First-principles data

rev-vdW-DF2 gives Al(CH3CH(CH2)CH3) adsorbed on Al-terminated Ni2Al3(10-11) a change in work function due to adsorption of one adsorbate per 1.21 nm² of 0.03 eV and an upper end of the adsorbate's harmonic vibrational spectrum of 2999 cm-1.